{"compound": "RuPtO4", "space_group": "I41md", "system": "neutral Pt vacancy, 24-atom cell", "method": "r2SCAN", "average nearest-neighbor outward relaxation at the defect site [Å]": 0.120, "maximum host-atom displacement Δr_max [Å]": 0.236}
{"compound": "(110) BSi2P surface", "space_group": "I-42d", "system": "slab thickness = 12.3 Å", "method": "vdW-DF3-opt2", "electron work function [eV]": 4.97}
{"compound": "Pd3Se2", "space_group": "Cmcm", "system": "(100) surface, 7.1 Å film", "method": "HSE06", "computed band gap [eV]": 0.00}
{"compound": "WMoVSe6", "space_group": "Cm", "system": "atomically thin sheet, layer count 1", "method": "r2SCAN", "largest on-site spin moment [μB]": 0.959}
{"compound": "(010) Ta2VO6 surface", "space_group": "C2/m", "system": "slab thickness = 3.7 Å", "method": "rev-vdW-DF2+U+SOC", "magnetic moment per atom [μB per atom]": 0.33}
{"compound": "HgZn2S2Te", "space_group": "P3m1", "system": "P-for-S substitution (P_{S}) (next to 1 Hg and 3 Zn), site fraction 1/8", "method": "r2SCAN", "computed max. energy gap near EF [eV]": 0.585, "computed E_LUMO − E_HOMO [eV]": 0.000}
{"compound": "Nb2Pt9Al", "space_group": "P4/mmm", "method": "r²SCAN+SOC", "DOS within ~0.4 eV of EF [states/eV per atom]": 0.696}
{"compound": "CaTi2Ir2", "space_group": "I4/mmm", "method": "PBEsol", "DOS within ~0.2 eV of EF [states/eV per atom]": 0.809, "isotropic shear modulus μ (Hill approximation) [GPa]": 35.86, "VRH Young's modulus [GPa]": 99.01, "single-crystal elastic constant C11 [GPa]": 162.4, "single-crystal elastic constant C12 [GPa]": 128.5, "single-crystal elastic constant C13 [GPa]": 112.1}
{"compound": "ZrCoSi", "space_group": "Pnma", "system": "Ta-for-Zr substitution (Ta_{Zr}), site fraction 1/8", "method": "r²SCAN+rVV10", "DOS within ~0.4 eV of EF [states/eV per atom]": 0.635}
{"compound": "Pt2CuIn", "space_group": "I4/mmm", "method": "PBEsol", "lowest q = 0 optical phonon frequency ν_opt (minus sign if imaginary) [cm-1]": 98.90}
{"compound": "SnSi7GeC", "space_group": "Cm", "method": "r2SCAN", "theoretical density [g cm⁻³]": 3.448, "average distance from each atom to its closest neighbor [Å]": 2.220, "cell parameter a [Å]": 19.85, "unit cell dimension b [Å]": 3.749, "lattice constant c [Å]": 5.369, "lattice parameter β (conventional cell) [degrees]": 105.5}
{"compound": "HfTi2N3", "space_group": "P-1", "system": "neutral N vacancy (V_{N}) (site 2 of 4), calculated in a cell of 24 atoms", "method": "PBEsol", "DOS within ~0.4 eV of EF [states/eV per atom]": 0.387}
{"compound": "(010) sodium nickel oxide surface", "space_group": "Pmmn", "system": "slab thickness = 6.8 Å", "method": "r2SCAN", "ionisation energy [eV]": 4.33}
{"compound": "lacunar spinel Nb4GaS8", "system": "neutral Nb vacancy (V_{Nb}), 26-atom host supercell, chemical potentials taken from the elemental phases", "method": "SevenNet-0 (machine-learned potential)", "formation energy E_f [eV]": 2.92}
{"compound": "Rb2LiCrI6", "space_group": "P-3m1", "method": "LDA", "cell volume per atom [A^3/atom]": 34.2}
{"compound": "HfZr3Pd2", "space_group": "P4mm", "system": "(110) surface, 9.3 Å film", "method": "WC", "electron work function [eV]": 3.81}
{"compound": "(100) BaCrS2 surface", "space_group": "P4/nmm", "system": "slab thickness = 11.4 Å", "method": "HSE06", "magnetic moment per atom [μB per atom]": 1.00}
{"compound": "(010) Ba2Pt2In surface", "space_group": "C2/c", "system": "slab thickness = 9.3 Å", "method": "HISS", "computed band gap [eV]": 0.00}
{"compound": "BaGdAuSe3", "space_group": "Cmcm", "system": "neutral Au vacancy, 36-atom cell", "method": "PBEsol", "remark": "doubtful", "total spin magnetic moment of the cell [μB]": 41.25, "largest on-site spin moment [μB]": 6.912}
{"compound": "InGaP2", "space_group": "P-4m2", "system": "Si substituting for Ga (site 3 of 3), 1 in 8", "method": "HSE06", "remark": "doubtful: it includes the strain energy of another functional's geometry", "energy of substitution [eV]": 1.59}
{"compound": "IrSn2", "space_group": "Fm-3m", "system": "Bi-for-Sn substitution (Bi_{Sn}), site fraction 1/16", "method": "r2SCAN", "energy of substitution [eV]": 0.64}
{"compound": "V2FeS4", "space_group": "C2/m", "method": "LDA (VWN)", "DOS within ~0.4 eV of EF [states/eV per atom]": 0.900, "spin polarisation in the vicinity of the Fermi level [%]": -17.74, "largest on-site spin moment [μB]": 2.352}
{"compound": "H4NBr phase III", "system": "atomically thin sheet, layer count 1", "method": "mBEEF", "E_vac − E_CBM [eV]": 2.26}
{"compound": "La5IrGa2", "space_group": "Pbam", "method": "HSE06", "DOS within ~0.4 eV of EF [states/eV per atom]": 0.789}
{"compound": "Ti6Ni7", "space_group": "R-3m", "system": "(10-11) surface, 12.1 Å film", "method": "r2SCAN", "γ_surf [J/m2]": 2.57}
{"compound": "(11-20) CuGePS surface", "space_group": "R3m", "system": "slab thickness = 7.5 Å", "method": "SOGGA", "E_vac − E_CBM [eV]": 4.64}
{"compound": "Sc2InS4", "space_group": "I41/amd", "system": "Se substituting for S, 1 in 16", "method": "optB88-vdW", "DOS within ~0.4 eV of EF [states/eV per atom]": 0.397}
{"compound": "rocksalt zirconium nitride", "system": "Ce-for-Zr substitution (Ce_{Zr}), site fraction 1/16", "method": "optB88-vdW", "DOS within ~0.4 eV of EF [states/eV per atom]": 0.364}
{"compound": "(100) TiAl6 surface", "space_group": "C2/m", "system": "slab thickness = 4.7 Å", "method": "TM", "computed band gap [eV]": 0.00}
{"compound": "Sb6Se4Te5", "space_group": "C2/m", "system": "Cl substituting for Se (3-fold site), 1 in 12", "method": "PET-OMat-S+D3(BJ) (machine-learned potential)", "energy of substitution [eV]": -0.71}
{"compound": "Sn3TeSe8", "space_group": "R-3m", "method": "r2SCAN", "remark": "doubtful: the gap is so narrow that the bands may be crossed or inverted", "computed lowest direct band-gap energy E_dir [eV]": 0.773}
{"compound": "(010) LaCrS3 surface", "space_group": "Pnma", "system": "slab thickness = 3.8 Å", "method": "HSE06", "largest on-site spin moment [μB]": 2.867}